crystal; symmetry; case; method; remark; theoretical energy gap [eV]; experimental value
Ta₄Mo; -; (001) slab, ~8 Å thick ({100} of the parent cubic lattice), outermost Ta replaced by V; HSE06; -; 0.00; -
AlGeTe3; P-31m; sheet, 1 layer; r²SCAN; -; 1.60; -
(1 0 1) tetragonal VIr surface; -; 13.1 Å thick film; HSE06; -; 0.00; -
Cu3AgBr2Cl6; Cm; -; HSE06+D3(BJ); doubtful: a missing or small moment may come from starting with too little spin, or none; 0.00; -
RuP3; P-1; (001) surface, 18.1 Å film; SOGGA; -; 0.00; -
Cd₄HfSn₃O₁₂; P-1, no. 2; -; r²SCAN; -; 2.10; -
(1 0 0) Ti₂Nb₃Ru₅ surface; C2/m, no. 12; 6.5 Å thick film; HSEsol; -; 0.00; -
LaAu₆; C2/c, no. 15; -; HSE06; -; 0.00; -
MgMo4Ir5; P4/mmm; (110) surface, 7.8 Å film; HSE03; -; 0.00; -
Fe₂Ir₂Rh₂Pt₃; Cm, no. 8; -; HSE06; not the ground state; 0.00; -
Sn₃GeSSe₇; Cm, no. 8; -; HISS; -; 1.32; -
(0 1 0) NbW surface; Amm2, no. 38; 9.6 Å thick film; SOGGA; -; 0.00; -
Mg₄La₂NiAu; Amm2, no. 38; -; r²SCAN; -; 0.00; -
Ti2Nb; I4/mmm; (001) surface, 17.5 Å film; HISS; -; 0.00; bulk Ti2Nb (phase not stated): band gap 0 eV (a metal, no gap)
Cd3SbBr3; Pm-3m; -; HSEsol; -; 0.00; -
BaAs2P; C2/m; -; r2SCAN0; -; 1.86; -
gadolinium monosilicide (GdSi); Pnma, no. 62; -; PBEsol+SOC; -; 0.00; -
Hf₃TiTe₈; R-3m, no. 166; two-dimensional structure, 1 layer thick; HSE06+D3(BJ); -; 0.00; -
CrB-type YGe; Cmcm, no. 63; -; HSE12s+SOC; -; 0.00; band gap 0 eV (metallic, no gap)
Li6UO6; R-3m; (10-11) surface, 10.3 Å film; HISS+SOC; -; 4.79; -
Ti2Br5I; Amm2; -; HSE12s; -; 1.50; -
Sn₃PbO₈; Pm, no. 6; -; PBEsol; -; 0.45; -
(0 0 1) Ru₂Ni surface; Cmcm, no. 63; 4.2 Å thick film; HSE06; -; 0.00; -
Zr₅GeN₈; I-4, no. 82; -; HSE06; -; 2.02; -
(1 1 0) Co₃PdNi₂ surface; P4/mmm, no. 123; 7.1 Å thick film; HSE06; -; 0.00; -
RuSn₂; I4/mcm, no. 140; -; PBEsol+DMFT; -; 0.00; -
Rb₄SSe; P4/mmm, no. 123; -; HSE06; -; 2.76; -
(0 1 0) NiSbO₂ surface; C222₁, no. 20; 8.4 Å thick film; PBEsol; -; 0.00; -
(0 0 1) HfGaAl surface; P4/nmm, no. 129; 7.0 Å thick film; MVS; -; 0.00; -
BiIn₂Sb₃Te₉; Cm, no. 8; two-dimensional structure, 1 layer thick; vdW-DF-C09; -; 0.27; -
TiRhAs; F-43m; (110) surface, 6.2 Å film; HSE06; -; 0.29; -
(3 1 1) γ′-trinickel aluminide surface; -; 5.3 Å thick film; HSE06; -; 0.00; bulk Ni3Al (Cu3Au type, Pm-3m): band gap 0 eV (a metal, no gap)